Computed values

Formula & Symmetry & Functional & Bulk modulus B [GPa] \\
\hline
cubic Ti$_{13}$Pt$_{19}$N$_6$ & No. 221 & DFT-PBEsol & 255 \\
triclinic Na$_2$ZrGe$_2$O$_7$ & No. 2 & r2SCAN+rVV10 & 84 \\
orthorhombic RbCdBr$_3$ & No. 62 & r2SCAN+rVV10 & 22 \\
Nb2VC3 & P4/nmm & DFT-PBEsol & 316 \\